Computed values

Ta3W5 (P4/mmm) was studied in DFT-PBEsol, where its density of states within about 0.2 eV of the Fermi energy equals 0.441 states/eV per atom.
RhNiP (F-43m) (on the lattice of CuNiP) was studied in DFT-PBEsol, where its density of states within about 0.2 eV of the Fermi energy equals 0.496 states/eV per atom, its Fermi velocity averaged over the Fermi surface equals 4.675 10⁵ m/s and its largest local spin magnetic moment μ_spin equals 0.000 μ_B.
the magnesium germanide Mg2Ge (P4/nmm) was studied in DFT (LDA), where its density of states within about 0.2 eV of the Fermi energy equals 0.284 states/eV per atom.
Within LAK, HfNiAg (I4mm) is found to have a density of states within about 0.2 eV of the Fermi energy of 0.310 states/eV per atom and a Fermi velocity averaged over the Fermi surface of 5.563 10⁵ m/s.
intermetallic NbPd2 (Cmcm) (on the lattice of NbNi2) was studied in BEEF-vdW, where its density of states within about 0.2 eV of the Fermi energy equals 0.708 states/eV per atom.
Within optB88-vdW, intermetallic Nb3MoRu2 (Cmmm) is found to have a density of states within about 0.2 eV of the Fermi energy of 0.807 states/eV per atom.
Within vdW-DF-C09, ordered W0.8Mo0.2N (P-6m2) is found to have a density of states within about 0.2 eV of the Fermi energy of 0.551 states/eV per atom.
Within DFT (LDA), intermetallic TiTaCu2 (Pmmm) (on the lattice of TiTaAl2) is found to have a density of states within about 0.2 eV of the Fermi energy of 1.044 states/eV per atom and a Fermi velocity averaged over the Fermi surface of 3.787 10⁵ m/s.